Simulation summary

formula & system & method & remark & nuclear stopping cross-section ε_n at an incident energy of 260 eV [eV Å²] & nuclear stopping cross-section ε_n at an incident energy of 781 eV [eV Å²] & nuclear stopping cross-section ε_n at an incident energy of 2602 eV [eV Å²] & nuclear stopping cross-section ε_n at an incident energy of 7807 eV [eV Å²] \\
\hline
Sn + Os system (two neutral atoms in free space) & lab energies for Os on stationary Sn, classical scattering off the repulsive wall of the lowest electronic state found & scalar-relativistic r2SCAN & not checked against measurements & 686 & 1350 & 2590 & 4400 \\